Q: What does HSE06 give for a Si atom (bonded to 1 H at 1.46 Å and 3 O at 1.61 to 1.62 Å; 1.2 Å into the amorphous SiO2 from the interface) in a stack of (111)Si/SiO2 structure (model no. 2) (remark: one small model of the interface)?
A: The ground-state Si partial charge from intrinsic atomic orbitals is 1.53 e.

Q: What does HSE06 give for a Si atom (bonded to 4 O at 1.61 to 1.62 Å; 4.7 Å into the amorphous SiO2 from the interface at the C face (000-1) of 4H-SiC) in a stack of model 2 of SiO2 on polar 4H-SiC surfaces (remark: one small model of the interface)?
A: The ground-state Si partial charge from intrinsic atomic orbitals is 1.85 e.